DFT results

| formula | case | method | remark | result |
|---|---|---|---|---|
| Pt_Ti substitutional impurity at the interface between TiC(111) and 4H-SiC(0001) | 3.05×10¹⁴ per cm² | HSE06 | a lone dopant may differ; an idealized interface; the same calculation in r2SCAN failed its lab check on Si and Ge | energy relative to the main interface site (in place of Ti, in the first atomic layer of TiC) 0.00 eV; energy relative to the main interface site (in place of Ti, in the interior of TiC) 2.08 eV |
| I4/mcm KN₃ (001)/I4/mmm Sr₂TiO₄ (001) interface | - | r²SCAN+rVV10 | - | work of separation 0.42 J/m²; shortest distance across 2.71 Å; interface dipole 0.83 eV |